We ran r²SCAN+SOC on SrCuGa₂Al in I-4m2 and found that its density of states within about 0.2 eV of the Fermi level is 0.331 states/eV per atom. When the (001) surface plane of Sn₂Si₅ in C2/m (film thickness: 9.2 Å, termination: H) is calculated with PBEsol, the computed band gap is 0.49 eV.